Computed values

vdW-DF-C09 predicts that Nb2CN (P-6m2) has a mean density of states in a window of roughly ±0.4 eV centred on E_F of 0.398 states/eV per atom.